Q: What does DFT (LDA) give for Hf0.5Zr0.5O2:(Ca,Nb) in the polar Pca2₁ phase, on 6.25% and 12.5% of cation sites respectively (zero stress, one Hf13Zr13Nb4Ca2O64 special quasirandom structure (SQS))?
A: The average clamped static dielectric constant is 24.8, the clamped static relative permittivity along a (long axis) is 21.9, the κ along b (static, fixed strain) is 27.5 and the static k value along the polar c axis at fixed strain is 25.2.

Q: What does r2SCAN+rVV10 give for Sr-site-substituted SrTiO3 in the perovskite structure (4 Ba per 8 f.u.) (one quasi-random cell, (001) film at -2% biaxial strain, space group P42mc) (remark: not checked against measurements; for one orientation of the dopants)?
A: The fraction of O character at the top of the valence band is 0.99 and the CBM Ti fraction is 0.96.

Q: What does DFT (LDA) give for the rutile modification of TiO2 ((110) film strained 25% of the way to the lattice of MoO2, space group Imma, the ideal rutile cell's axes a ≤ b, single domain at 0 K and fixed strain) (remark: the same calculation in r2SCAN+rVV10 missed its lab check; undoped rutile TiO2 comes out much too soft)?
A: The ΔD/(ε_0 ΔE) normal to the film between E = ±1 MV/cm is 115, the out-of-plane ΔP at 1 MV/cm is 10.13 μC cm⁻² and the energy-storage density W at 1 MV/cm normal to the film is 4.83 J/cm³.

Task: estimate the DFT (r2SCAN) result for H at a vacancy trap on the C sublattice of titanium carbide (Fm-3m, #225) (H neighboring 6 Ti, incl. C vacancy formation, μ_H from H2(g), μ_C from pure C) (remark: not checked against measurements).
Answer: E_sol (no ZPE) -0.14 eV and dissolution energy including zero-point vibrational energy -0.12 eV

Q: What does RPBE//rev-vdW-DF2 give for the reaction COH* → CO* + H* on Al/Co-terminated CoAl(110) (remark: not checked against measurements)?
A: The reaction energy with each species adsorbed separately is -1.35 eV.

Q: What does r2SCAN+rVV10 give for tetragonal (P42/nmc) HfO2 with Y on 12.5% of the cation sites and compensating vacancies on 3.12% of the O sites, with the dopants filling adjacent cation planes in turn, normal to the polar phase's c axis (stress-free, Hf28Y4O62 cell) (remark: the tetragonal cell is distorted, and is tetragonal only on average)?
A: The average dynamical charge of Y, Born (transverse) is 3.96 e, the average dynamical charge of Hf, Born (transverse) is 5.18 e and the average dynamical charge of O, Born (transverse) is -2.60 e.

Task: estimate the LAK + Boltzmann transport with a constant mean free path result for YPdGa (Pnma, #62) (geometry optimized at the r²SCAN level, axis convention b < a < c) (remark: not checked against measurements).
Answer: three-axis-averaged transverse orbital Δρ/ρ(0) at Bℓ = 100 T nm (ℓ the mean free path) 2.3 %, three-axis-averaged transverse orbital Δρ/ρ(0) at Bℓ = 1000 T nm (ℓ the mean free path) 50 %, relative resistivity change from orbital motion in a longitudinal magnetic field, averaged over three axes at Bℓ = 100 T nm 1.3 % and relative resistivity change from orbital motion in a longitudinal magnetic field, averaged over three axes at Bℓ = 1000 T nm 23 %

Task: estimate the DFT (r2SCAN) result for a Zn atom (bonded to 3 O; 3.46 Å from the defect) at interstitial H (charge -1; as H on metal; nearest metals In at 1.7 Å, Zn at 3.0 Å, Ga at 3.2 Å, Zn at 3.4 Å and Zn at 3.5 Å) in amorphous InGaZnO4 (cooled at 270 K/ps) (remark: such values missed their lab check; a learned potential made the glass; usually not the lowest form at this charge).
Answer: C_Q (e²qQ/h) of ⁶⁷Zn 55.8 MHz and quadrupolar asymmetry 0.30